First-principles data

* monoclinic HfO$_{2}$, Si atom occupying a Hf lattice site paired with an Al atom occupying a Hf lattice site, in its lowest form at each charge: HSE06 (remark: not checked against measurements) formation energy change ΔE$_{form}$ at the VBM for defect charge -1 and a -1.5% hydrostatic change in cell volume -87 meV, formation energy change ΔE$_{form}$ at the VBM for defect charge -1 and a +1.5% hydrostatic change in cell volume 98 meV, formation energy at -2% (001) biaxial strain relative to the unstrained crystal, charge state -1, Fermi level at the valence band maximum -694 meV, formation energy at +2% (001) biaxial strain relative to the unstrained crystal, charge state -1, Fermi level at the valence band maximum 427 meV, ΔE$_{f}$ (q = -1, E$_{F}$ = E$_{VBM}$) at -1% strain under uniaxial stress along [100] -75 meV, ΔE$_{f}$ (q = -1, E$_{F}$ = E$_{VBM}$) at +1% strain under uniaxial stress along [100] 80 meV
* Al,Ta co-doped antipolar orthorhombic Pbca ZrO$_{2}$ with 6.25% Al and 6.25% Ta on the cation sites, clamped to the polar phase's (001) plane at +2% biaxial strain, in its own lowest orientation, one quasi-random Zr28Al2Ta2O64 cell: LDA (remark: not checked against measurements) energy difference ΔE w.r.t. the monoclinic (m) film 74.5 meV per formula unit